Simulation summary

With B3LYP-D4/C-PCM with no outer waters, we obtain for [Sn(NH3)(H2O)4]2+ in water (roughly square pyramidal, singlet) a length of the O–H bond to the most positive H atom of 0.973 Å, a zero-point energy correction of 351.4 kJ/mol and a CN_Sn of 5. Calculations on the [Sc(C6H5O7)(H2O)4] species in an aqueous medium (distorted pentagonal bipyramidal, singlet, ligand bound by 1 alcohol O and 2 carboxyl O, protonated at carboxyl O; ligand, in any protonation state: citrate) with B3LYP-D4/C-PCM with no outer waters yield a length of the O–H bond to the most positive H atom of 0.971 Å, a zero-point energy correction of 565.9 kJ/mol and a CN_Sc of 7. With B3LYP-D4/C-PCM with no outer waters, we obtain for [Ce(HSO4)(H2O)8]3+ (solvent: water) (tricapped trigonal prismatic, singlet, ligand bound by 1 sulfuryl O, protonated at sulfuryl O; ligand, in any protonation state: sulfate) a length of the O–H bond to the most positive H atom of 0.974 Å, a zero-point energy correction of 593.2 kJ/mol and a CN_Ce of 9. Calculations on the [Sr(H3SiO4)(OH)(H2O)6] species in an aqueous medium (distorted dodecahedral, singlet, ligand bound by 1 OH, protonated at O ×2 and coordinated O; ligand, in any protonation state: silicate) with B3LYP-D4/C-PCM with no outer waters yield a length of the O–H bond to the most positive H atom of 0.970 Å, a zero-point energy correction of 521.8 kJ/mol and a CN_Sr of 8.